Computed values

## phosphorus pentasulfide in C2/c, no. 15, point defect Cl_S (site 2 of 3), 1 in 40
r2SCAN+D3(BJ) results
total spin magnetic moment of the cell: 1 μB
largest local magnetic moment (spin contribution): 0.165 μB

## Au₈V(001) slab in I4/mmm, no. 139, 4.0 Å film
HSE12s results
remark: not the ground state
near-Fermi-level density of states (DOS, window half-width ≈ 0.2 eV): 0.284 states/eV per atom
largest local magnetic moment (spin contribution): 2.753 μB

## AlGaMn₄(100) slab in Cmmm, no. 65, 5.8 Å film
HISS results
work function Φ: 4.34 eV

## AuLa₂LiO₂Se₂ in P-4m2, no. 115
hybrid DFT (HSE06) results
calculated largest energy gap near the Fermi level: 2.275 eV
calculated energy separation between the highest filled and lowest empty states: 2.275 eV

## BaUSi2O8 in Cmcm, Ga substituting for Si, 1 in 4
DFT-PBEsol results
unit-cell edge length a: 5.636 Å
unit-cell edge length b: 16.96 Å
length of lattice vector c: 7.736 Å
average bond length at the dopant site (4 nearest neighbors): 1.819 Å
volume change per atom: 2.941 %

## RuAgCu2, (11-20) film, about 8 Å thick, with Rh for the outermost Ag
DFT-PBEsol results
average nearest-neighbor distance: 2.452 Å
vertical distance between the top and bottom atoms: 6.832 Å
nearest-neighbor distance between a substituted site and the rest of the film: 2.412 Å

## Nb₈W(110) slab in I4/mmm, no. 139, 20.8 Å film
GAM results
remark: doubtful: it includes the strain energy of another functional's geometry
surface formation energy: 2.62 J m-2

## MoTa₂ in C2/m, no. 12, point defect Fe_Mo, 1 in 12
DFT-PBEsol results
near-Fermi-level density of states (DOS, window half-width ≈ 0.4 eV): 0.814 states/eV per atom

## NiAuSn4 in P4/mmm, neutral Sn-on-Au antisite, 24-atom cell
DFT-PBEsol results
near-Fermi-level density of states (DOS, window half-width ≈ 0.4 eV): 0.475 states/eV per atom

## AsMo₂P in P-6m2, no. 187, point defect Va_P⁰, 36-atom cell
DFT (r2SCAN) results
average outward displacement of the defect's nearest neighbors: 0.024 Å
maximum displacement of a host atom from its unrelaxed position: 0.060 Å

## Br₄CaK₂, (100)-cut slab, about 12 Å thick (on the ordered crystal's own axes), with Cl for the outermost Br
HISS+SOC results
ionization potential (IP): 7.01 eV

## SrY3In4 in P4/mmm, neutral Y-on-Sr antisite, 32-atom cell
hybrid DFT (HSE06) results
near-Fermi-level density of states (DOS, window half-width ≈ 0.4 eV): 0.473 states/eV per atom

## FeIr₂ in P-3m1, no. 164
DFT-PBEsol results
magnetization M: 0.78 Bohr magnetons per atom

## Sr4Zn in I4/m, (001) surface, 8.0 Å film
DFT-PBEsol results
surface formation energy: 0.54 J m-2

## Au₃Y(001) slab in Pmmn, no. 59, 15.3 Å film
MVS results
near-Fermi-level density of states (DOS, window half-width ≈ 0.2 eV): 0.514 states/eV per atom

## BaCdOPo(11-20) slab in P6₃mc, no. 186, 4.5 Å film
DFT (r2SCAN) results
surface formation energy: 0.31 J m-2

## C₃Cu₂K₂Si in I4mm, no. 107
DFT (r2SCAN) results
volume per atom: 25.6 Å^3/atom

## ZrSnS4 in Imma
DFT (r2SCAN) results
mh* (harmonic average over directions): 0.727 m_0

## AgBa in Pnma, no. 62
SOGGA results
calculated band-gap energy: 0.00 eV

## As₃GaHf₂ in P-4m2, no. 115, point defect Hg_Ga, 1 in 8
AM05 results
near-Fermi-level density of states (DOS, window half-width ≈ 0.4 eV): 0.355 states/eV per atom

## C₃Hf₂Zr in I4/mmm, no. 139
vdW-DF3-opt2 results
near-Fermi-level density of states (DOS, window half-width ≈ 0.2 eV): 0.141 states/eV per atom

## Ga₃PdSc₄ in P4/mmm, no. 123, point defect Va_Sc⁰ (14-fold site), 32-atom cell, from the pure elements
DFT (r2SCAN) results
formation energy E_f: 1.97 eV

## Ca2ScAgTe4 in P2/m
MN15-L results
mh* (harmonic average over directions): 0.427 m_0

## BaY2NiO5 in Immm, (100) surface, 5.6 Å film
PBEsol+DMFT results
remark: not the ground state
largest long-lived d-shell local moment in the paramagnetic state: 1.891 μB
instantaneous d-shell moment (maximum over sites): 1.923 μB

## MgZrPtAg in F-43m, (110) surface, 7.0 Å film
DFT (r2SCAN) results
near-Fermi-level density of states (DOS, window half-width ≈ 0.2 eV): 0.664 states/eV per atom

## Ag₂BeCl₄ in I-42m, no. 121
DFT (r2SCAN) results
Voigt–Reuss–Hill shear modulus: 1.66 GPa
Young's modulus E in the Hill approximation: 4.83 GPa
stiffness matrix element C11: 20.56 GPa
stiffness matrix element C12: 18.32 GPa
stiffness matrix element C13: 21.99 GPa
stiffness matrix element C33: 27.77 GPa

## InPd₂(110) slab in C2/m, no. 12, 14.7 Å film
DFT (r2SCAN) results
work function Φ: 4.39 eV

## Mg4Rh7As6 in Im-3m, neutral As vacancy, 34-atom cell
DFT (r2SCAN) results
average outward displacement of the defect's nearest neighbors: 0.086 Å
maximum displacement of a host atom from its unrelaxed position: 0.246 Å

## Sb₂Sc₆W in P31m, no. 157, point defect Y_Sc (11-fold site), 1 in 18
hybrid DFT (HSE06) results
remark: doubtful: it includes the strain energy of another functional's geometry
substitutional energy: -0.25 eV

## AgPd₃Te(010) slab in P2₁/m, no. 11, 7.1 Å film
WC results
near-Fermi-level density of states (DOS, window half-width ≈ 0.2 eV): 0.568 states/eV per atom

## TaWS4 in Pmmn, sheet, 3 layers
rVV10 results
near-Fermi-level density of states (DOS, window half-width ≈ 0.2 eV): 0.433 states/eV per atom

## RbFeS2 in Immm, Ni substituting for Fe, 1 in 8
DSH results
remark: doubtful
calculated largest energy gap near the Fermi level: 1.996 eV